Simulation summary

## AgInSiSe4 in I-4, As on Se's site
the study of a defect (r2SCAN+rVV10, against HSE06's band edges) results
ΔH<sub>f</sub> of the defect at E<sub>F</sub> = E<sub>VBM</sub> + E<sub>g</sub>/2 in its most favorable growth limit: 0.98 eV

## Ni<sub>5</sub>B<sub>3</sub> (nickel boride) in #140
r²SCAN results
remark: another defect is cheaper
energy cost of the most favourable interchange of two atoms of different species: 2.32 eV